Simulation summary

AlInGaTe2S2 [#6] was studied in PET-OMat-S (machine-learned potential) (remark: doubtful: the cell and its end members may not have kept one structure), where its enthalpy of mixing ΔH_mix from the Pm end members In2GaTe2S2 and Al2GaTe2S2 equals 9.519 meV/atom.